Formula	Method	Eb [eV]
gate stack of 2 nm HfO2 on 1.6 nm SiO2 with isolated Zr dopants in the HfO2 and an interface dipole of +0.3 V	HSE	0.000